1. TaSTe in R3m, sheet, 3 layers: PBE+D3(BJ) (remark: doubtful) work function 4.15 eV
2. InBi, thin film exposing the (100) face, approximately 12 Å thick, with Sb on the outermost Bi sites: PBE work function 4.15 eV